DFT results

* Ti2Se3 (space group R-3): mBEEF DOS near EF (about ±0.4 eV) 0.643 states/eV per atom
* Sc-Mn-Pt compound ScMnPt₂ (space group P4/mmm, no. 123), V_Mn⁰ defect, periodic cell with 32 atoms: r2SCAN meta-GGA DOS near EF (about ±0.4 eV) 0.330 states/eV per atom, spin polarisation of the electronic states near the Fermi level -50.86 %, M_tot per cell 28.43 Bohr magnetons, largest local magnetic moment (spin contribution) 4.161 Bohr magnetons
* Mo₃Se₃I (space group R3̄, no. 148): r2SCAN meta-GGA DOS near EF (about ±0.4 eV) 0.485 states/eV per atom
* MnNi2Zn (space group P4/mmm), neutral Mn vacancy, 32-atom cell: r²SCAN+rVV10 DOS near EF (about ±0.4 eV) 0.386 states/eV per atom, spin polarisation of the electronic states near the Fermi level -2.31 %, M_tot per cell 34.05 Bohr magnetons, largest local magnetic moment (spin contribution) 3.805 Bohr magnetons